Simulation summary

Crystal & Symmetry & System & Method & Effective mass of electrons [m_0] \\
\hline
RbKCa2F6 & Fm-3m & uniaxial strain ε = +3% along [001] & PBE & 0.54 \\